At the HSE06-D3(BJ)//r2SCAN+rVV10 level, the etch step (*O)2SiF2 + H2O(g) → (*O)SiF2(OH) + *OH (H2O breaking the Si-O back bond; once the site has reacted with 1 HF) on non-crystalline SiO2 with free OH at an areal density of 1.4 nm⁻² (Si center, neighbors before reaction F (1.58 Å), F (1.58 Å), O (1.59 Å) and O (1.61 Å), scission of the 1.61 Å bond, 1.45 nm² cell) (remark: one patch of a glass that a learned potential made; one site of one small amorphous model; the surface is metastable, as it has a lower form) shows a calculated E_gap (thin slab, incl. surface states, before reaction) of 7.12 eV, a HOMO level of the slab before the etch step (E_vac = 0) of -9.14 eV, a vacuum-referenced lowest unoccupied eigenvalue of the slab prior to the step of -2.01 eV, a calculated band gap of the thin slab at the transition state, including surface states of 7.00 eV and a calculated E_g of the thin slab with adsorbed products, surface states included of 7.08 eV.